[r2SCAN+rVV10] hydroxylated α-cristobalite SiO2(101) (single silanols, 4.9 OH/nm²), band of the O-H stretch of weakly hydrogen-bonded OH bonded to Si (the 2nd highest in wavenumber of 3 such; one mode per cell) at the reacting site after the step Hf-O-H* + HfCl4 → Hf-O-HfCl3* + HCl (earlier: HfCl4 binds at O-H and loses Cl as HCl, then H2O replaces the grafted group's Cl with OH, releasing HCl (three times)), simulation cell of 1.6 nm² (remark: such values missed their lab check in r2SCAN+rVV10; the product may have lower forms): harmonic wavenumber = 3698 cm-1, harmonic wavenumber with D in place of H = 2693 cm-1